TaCo5 (Cmmm) / r2SCAN / net magnetic moment: 1.1 μB/atom
NiLiO$_{2}$ (P2$_{1}$/c, #14) / optB86b-vdW / net magnetic moment: 0.3 μB/atom
GaAu$_{2}$Mn (Fm$\bar{3}$m, #225), ε_[110] = -1.2%, uniaxial / r²SCAN+rVV10 / net magnetic moment: 1.0 μB/atom
NiCo$_{2}$Al (P4/mmm, #123) / r²SCAN+SOC / net magnetic moment: 0.8 μB/atom